## Mo3Si4N9 [P-6m2]
r²SCAN results
calculated density: 5.25 g/cm^3
energy relative to the most stable decomposition products: 16 meV atom⁻¹
atomization energy per atom: 5.92 eV atom⁻¹
DOS(E_F): 0.07 per eV per atom